optB88-vdW gives Li3AgBr3I [Cm] an average electron effective mass of 0.37 m₀.
DFT-PBEsol gives rhombohedral Pd2V2C [R-3m] a formation energy of -0.4 eV atom⁻¹.
DFT-r2SCAN gives BaTa2O6 [P-31m] a cell volume per atom of 16 Å³ per atom.
DFT (LDA) gives B2 RhAl [Pm-3m] (remark: without LO-TO splitting) a top zone-centre optical mode of 294 cm^-1.